Calculated properties

r2SCAN on HSE06 geometries run on diamond cubic Si, copper on a lattice site, charge 0, spin 1/2, about Cs symmetry, nucleus: Si with 4 Si at 2.36 to 2.37 Å, 3.87 Å from the atom with the most spin, mean of 2 alike (remark: not the lowest state that a search found; not HSE06's ground state; may be spin-contaminated; sensitive to the k-mesh; the isotropic part lacks core polarization) finished: ²⁹Si a_iso = -12.8 MHz, axial component b of the ²⁹Si hyperfine tensor (A∥ = a + 2b) = -3.11 MHz